Calculated properties

At the DFT (r2SCAN) level, Pt2Pb5 [R-3m] (using the Pt2Sn5 cell parameters) shows a bulk modulus of 127 GPa.

At the MACE-MPA-0 (machine-learned potential) level, Mg2SnS4 [P-3m1] shows a bulk modulus of 48 GPa.

According to MACE-MPA-0 (machine-learned potential), In5AlSb3As3 [P3m1] (using the Ga5AlSb3As3 cell parameters) has a bulk modulus of 98 GPa.

At the MACE-MPA-0 (machine-learned potential) level, La2CoRu2Ni [C2/m] shows a bulk modulus of 113 GPa.

At the PET-OMat-S (machine-learned potential) level, LaRhSiP [P4/nmm] shows a bulk modulus of 98 GPa.

According to MACE-MPA-0 (machine-learned potential), MgSn5Se6 [C2/m] has a bulk modulus of 44 GPa.

According to MACE-MPA-0 (machine-learned potential), La4SnAsTe2 [P2/m] has a bulk modulus of 51 GPa.

According to PET-OMat-S (machine-learned potential), YRuPd [Imma] has a bulk modulus of 134 GPa.

At the DFT (r2SCAN) level, Au4Cu4Ge [I4/mmm] shows a bulk modulus of 140 GPa.

At the DFT-PBEsol level, AgNa2Cl3 [P-3m1] shows a bulk modulus of 34 GPa.

According to DFT-PBEsol, Sc4AuAg2Cd [R-3m] has a bulk modulus of 93 GPa.

At the PET-OMAD-S (machine-learned potential) level, HfPd2Al [P6_3/mmc] shows a bulk modulus of 152 GPa.

According to DFT (r2SCAN), Hf4Ru3Zn [P4/mmm] has a bulk modulus of 181 GPa.

At the DFT (r2SCAN) level, Co2NiAgAl4 [Pmm2] (on the lattice of Co2NiCuAl4) shows a bulk modulus of 221 GPa.

According to PET-OMat-S (machine-learned potential), TiFeNi2 [I4/mmm] (using the TiFePt2 cell parameters) has a bulk modulus of 69 GPa.

At the DFT-PBEsol level, MgCdSe2 [P-4m2] shows a bulk modulus of 50 GPa.

According to SevenNet-0 (machine-learned potential), AlGa3Sn4O14 [P1] has a bulk modulus of 94 GPa.

According to PET-MAD-S 1.6 (machine-learned potential), Cs2GeCl5Br [I4mm] has a bulk modulus of 12 GPa.

At the SevenNet-l3i5 (machine-learned potential) level, Co3Cu8 [C2/m] shows a bulk modulus of 190 GPa.

According to DFT-PBEsol, SrLa2Se2F4 [I4/mmm] (using the SrLa2S2F4 cell parameters) has a bulk modulus of 110 GPa.

According to MACE-MPA-0 (machine-learned potential), CaMg2Au2 [I4/mmm] has a bulk modulus of 49 GPa.

At the DFT (r2SCAN) level, Sb2AlP2As [I4/mmm] shows a bulk modulus of 84 GPa.

According to PET-OMAD-S (machine-learned potential), BaPd2 [P6/mmm] has a bulk modulus of 61 GPa.

According to PET-OMat-S (machine-learned potential), ZrScTi2Ni8In4 [I4/mmm] has a bulk modulus of 136 GPa.

At the PET-OMat-S (machine-learned potential) level, Ru3Ir2Co7 [P3m1] shows a bulk modulus of 210 GPa.

At the PET-OMat-S (machine-learned potential) level, Fe7Pb [I4/mmm] shows a bulk modulus of 120 GPa.

According to DFT (r2SCAN), CaMg5GaSn [C2/c] has a bulk modulus of 42 GPa.

According to PET-OMat-S (machine-learned potential), IrCo4Ni2 [R3m] has a bulk modulus of 203 GPa.

At the PET-OMat-S (machine-learned potential) level, Gd4GeAsSe2 [P2/m] shows a bulk modulus of 61 GPa.

According to CHGNet 0.3.0 (machine-learned potential), VIn2AlO6 [R3] has a bulk modulus of 151 GPa.

At the DFT-PBEsol level, Ca6SnSiNF [F-43m] shows a bulk modulus of 52 GPa.

At the AM05 level, WCo2Pt [P4/mmm] shows a bulk modulus of 308 GPa.